{"compound": "α-cristobalite SiO2(101) surface with 4.9 single silanol groups per nm²", "system": "C atom (in a molecule with no bond to the surface; bonded to 3 H and C; C-C 1.52 Å) of intact adsorbed Hf(NEtMe)4, coverage 0.61 per nm²", "method": "r2SCAN ΔSCF on r2SCAN+rVV10 geometries", "remark": "not checked against measurements; at best metastable, as a reacted form is lower", "C 1s binding energy shift relative to C bonded to 3 H and one C in gas-phase Hf(NEtMe)4 [eV]": 0.31, "initial-state part of the C 1s shift (relative to C bonded to 3 H and C in gaseous Hf(NEtMe)4) [eV]": 0.85, "final-state (screening) part of the C 1s shift (relative to C bonded to 3 H and C in gaseous Hf(NEtMe)4) [eV]": -0.54}
{"compound": "bare Si(100) in the p(2×2) buckled-dimer reconstruction", "system": "C atom (bonded to 2 H and C, and to Si of the surface; one of 2 alike) of intact adsorbed C2H4, coverage 0.85 per nm²", "method": "HSE06 ΔSCF on r2SCAN+rVV10 geometries", "remark": "not checked against measurements", "C 1s binding energy shift relative to C bonded to 2 H and C in gas-phase C2H4 [eV]": -1.98}
{"compound": "hydroxyl-terminated wurtzite ZnO(0001) with bridging OH at a surface density of 5.6 nm⁻²", "system": "C atom (in C2H6Ga; bonded to 3 H and Ga; one of 2 alike) of reacted GaMe3 (split into C2H6Ga (on O) and CH3 (on Zn)), coverage 0.92 per nm²", "method": "r2SCAN ΔSCF on r2SCAN+rVV10 geometries", "remark": "not checked against measurements; the slab has an unscreened polarization field; other products may be lower", "C 1s core-level shift relative to C bonded to 3 H and Ga in gas-phase GaMe3 [eV]": -2.30, "initial-state part of the C 1s shift (relative to C bonded to 3 H and Ga in gaseous GaMe3) [eV]": -1.30, "final-state (screening) part of the C 1s shift (relative to C bonded to 3 H and Ga in gaseous GaMe3) [eV]": -1.00}
{"compound": "amorphous Al2O3 with 7.2 OH per nm²", "system": "C atom (bonded to 2 H, C and Ru) of intact adsorbed RuCpEt(CO)2, coverage 0.90 per nm²", "method": "PBEsol ΔSCF on r2SCAN+rVV10 geometries", "remark": "not checked against measurements; one small patch, and a learned potential made the glass; the surface is metastable, as it has a lower form", "core-level C 1s binding-energy shift (relative to C bonded to 2 H, C and Ru in gaseous RuCpEt(CO)2) [eV]": -0.23}
{"compound": "bare Ru(0001)", "system": "C atom (bonded to 3 H and C; C-C 1.51 Å) of intact adsorbed Si(OEt)4, coverage 0.99 per nm²", "method": "r2SCAN ΔSCF on r2SCAN+rVV10 geometries", "remark": "not checked against measurements; a charge-transfer final state, so the main line may lie higher", "core-level C 1s binding-energy shift (relative to C bonded to 3 H and C in gaseous Si(OEt)4, after adding the adsorbate-free surface's work function) [eV]": 1.42, "final-state (screening) part of the C 1s shift (relative to C bonded to 3 H and C in gaseous Si(OEt)4, after adding the adsorbate-free surface's work function) [eV]": -1.09}
{"compound": "clean, distorted cubic TaN(100) surface", "system": "C atom (in C2H3O; bonded to 3 H and C) of reacted acetic acid (split into C2H3O (on Ta) and OH (on Ta)), coverage 0.65 per nm²", "method": "PBEsol ΔSCF on r2SCAN+rVV10 geometries", "remark": "not checked against measurements; the thin slab distorts; the surface is metastable, as it has a lower form; the slab is probably too thin, so it may be 0.4 eV off; other products may be lower", "C 1s CLS (reference: C bonded to 3 H and C in AcOH gas, adsorbate-free surface WF added) [eV]": -3.14}
{"compound": "bare NiSi(010), in the setting Pnma, whose b is the shortest axis", "system": "C atom (bonded to O and Mo, and to Ni of the surface) of intact adsorbed Mo(CO)6, coverage 0.89 per nm²", "method": "PBEsol ΔSCF on r2SCAN+rVV10 geometries", "remark": "not checked against measurements; the thin slab distorts; the surface is metastable, as it has a lower form; at best metastable, as a reacted form is lower; a bond of the surface opens", "C 1s core-level shift (work function of the adsorbate-free surface added) with respect to C bound to O and Mo in gaseous molybdenum hexacarbonyl [eV]": -3.19}
{"compound": "clean (10-10) surface of AlN", "system": "C atom (in CH3; bonded to 3 H, and to Al of the surface) of reacted SiMe3(NMe2) (split into C4H12NSi (on Al and N) and CH3 (on Al)), coverage 1.08 per nm²", "method": "HSE06 ΔSCF on r2SCAN+rVV10 geometries", "remark": "not checked against measurements; other products may be lower", "C 1s BE shift referenced to C attached to 3 H and one Si in TMSDMA vapor [eV]": -1.69}
{"compound": "hydroxylated monoclinic HfO2(-111), with 2.3 terminal OH and 2.3 bridging OH per nm²", "system": "C atom (bonded to 3 H and Al) of intact adsorbed AlMe2(OiPr), coverage 0.76 per nm²", "method": "PBEsol ΔSCF on r2SCAN+rVV10 geometries", "remark": "not checked against measurements", "C 1s BE shift from the gas-phase DMAI value for C with bonds to 3 H and Al [eV]": -1.68}
{"compound": "bare Ge(100) in the p(2×2) buckled-dimer reconstruction", "system": "C atom (in C3H8N; bonded to 3 H and N) of the adsorbed product of the step Hf(NEtMe)4 → Hf(NEtMe)3* + NEtMe*, coverage 0.78 per nm²", "method": "HSE06 ΔSCF on r2SCAN+rVV10 geometries", "remark": "not checked against measurements; the product may have lower forms", "carbon 1s core-level shift (CLS) from the C site with 3 H and one N as nearest neighbours in an isolated Hf(NEtMe)4 molecule [eV]": -0.63}
{"compound": "pristine am-InGaZnO4 surface", "system": "C atom (bonded to 3 H and N; one of 6 alike) of intact adsorbed ZrCp(NMe2)3, coverage 0.86 per nm²", "method": "PBEsol ΔSCF on r2SCAN+rVV10 geometries", "remark": "not checked against measurements; one small patch, and a learned potential made the glass; at best metastable, as a reacted form is lower", "C 1s core-level shift relative to C bonded to 3 H and N in gas-phase ZrCp(NMe2)3 [eV]": 0.28}
{"compound": "bare Mo(110)", "system": "C atom (bonded to 3 H and Si; one of 3 alike) of intact adsorbed SiMe3(NMe2), coverage 0.89 per nm²", "method": "PBEsol ΔSCF on r2SCAN+rVV10 geometries", "remark": "not checked against measurements; at best metastable, as a reacted form is lower", "C 1s core-electron binding energy shift (ΔCEBE) from C with 3 H and one Si as bonded neighbours in an isolated DMATMS molecule, adsorbate-free work function added [eV]": -0.68}